First-principles data

GGA-PBEsol gives a neutral S vacancy (site 8 of 9) in a sheet of W2Mo3S9Se (30-atom cell) (remark: doubtful) a CBM depth below vacuum of 4.62 eV.

r²SCAN+D3(BJ)-ATM gives the (001) surface of Y2SnTe4 [C2/m] (13.5 Å film) a CBM depth below vacuum of 4.41 eV.

r²SCAN predicts that the (100) surface of BiInSe3 [No. 62] (4.9 Å film) has a CBM depth below vacuum of 4.73 eV.

HSE gives the (110) surface of Fr2Te3 [No. 36] (20.8 Å film) a CBM depth below vacuum of 2.92 eV.

r²SCAN+SOC predicts that the (100) surface of FrTl2Cl3 [I4/mmm] (4.7 Å film) has a CBM depth below vacuum of 1.86 eV.

HSE predicts that the (001) surface of Ba2PN3 [No. 2] (6.3 Å film) has a CBM depth below vacuum of 0.66 eV.

HSE predicts that the (010) surface of Cd4S3Se [C2/m] (7.7 Å film) has a CBM depth below vacuum of 4.57 eV.

r²SCAN+D4 predicts that the (001) surface of Mg2Si [No. 62] (4.0 Å film) has a CBM depth below vacuum of 2.95 eV.

GGA-PBEsol predicts that the (110) surface of Mg2ZnN2 [No. 139] (8.8 Å film) has a CBM depth below vacuum of 3.50 eV.

HSE gives the (010) surface of Rb4Au2O [No. 12] (10.8 Å film) a CBM depth below vacuum of 1.67 eV.

HSE06+D3 gives a sheet of ZnAs2F12 [P-1] (1 layer) a CBM depth below vacuum of 5.58 eV.

r²SCAN predicts that the (11-20) surface of MgCN2 [No. 194] (4.9 Å film) has a CBM depth below vacuum of 1.85 eV.

GGA-PBEsol predicts that the (110) surface of CsBeCl3 [C2/m] (7.0 Å film) has a CBM depth below vacuum of 1.15 eV.

r²SCAN+D3(BJ) gives a 2D form of GaCl [No. 12] (2 layers) a CBM depth below vacuum of 3.87 eV.

HSE predicts that the (110) surface of Ge3Si [No. 122] (11.9 Å film, hydrogen-capped) has a CBM depth below vacuum of 3.16 eV.

r²SCAN gives the (101) surface of InSb [No. 136] (12.0 Å film) a CBM depth below vacuum of 4.05 eV. Experiment gives InSb (zincblende, F-43m) an electron affinity of 4.6 eV (300 K).

HSE gives the (100) surface of BaZnP [No. 12] (11.4 Å film) (remark: doubtful: this k-mesh is coarse for a metal) a CBM depth below vacuum of 2.74 eV.

r²SCAN predicts that the (100) surface of Pb3Sn2SeTe4 [No. 44] (8.9 Å film) has a CBM depth below vacuum of 3.82 eV.

DFT-LDA predicts that the (010) surface of AgAlS2 [No. 33] (3.9 Å film) has a CBM depth below vacuum of 3.80 eV.

HSE12s predicts that the (001) surface of BaCu2Se2 [No. 62] (21.3 Å film) has a CBM depth below vacuum of 1.85 eV.

HISS gives the (010) surface of CuBSSe [No. 9] (7.2 Å film) a CBM depth below vacuum of 3.53 eV.

HISS gives the (010) surface of NaO2Br [P21/c] (17.0 Å film) a CBM depth below vacuum of 1.58 eV.

GAM gives the (010) surface of NaBi2NbO6 [No. 14] (12.1 Å film) a CBM depth below vacuum of 2.91 eV.

HSE predicts that the (100) surface of Sn5SSe4 [No. 12] (6.0 Å film) has a CBM depth below vacuum of 4.04 eV.